Calculated properties

uncovered TiN(100) compared with amorphous SiO₂ having an OH density of 4.1 nm⁻², initial uptake of tricarbonyl(1,3-cyclohexadiene)ruthenium after the inhibitor butylphosphonic acid (100 Pa; a full layer wherever it stays), precursor at 10 Pa by transition-state theory on r²SCAN+rVV10 (no better than guessing on published processes) (remark: this method missed its lab check on sticking probabilities; first steps on ideal surfaces, not a film's selectivity; one patch of a glass that a learned potential made; the slab has a lower form; this approach missed its lab check on selectivity; uptake on SiO2 is rough; uptake on TiN(100) may be too low) => log10(rate on TiN(100) / rate on SiO₂) at 150 °C -80.5, log10(rate on TiN(100) / rate on SiO₂) at 250 °C -65.6, log10(rate on TiN(100) / rate on SiO₂) at 350 °C -55.5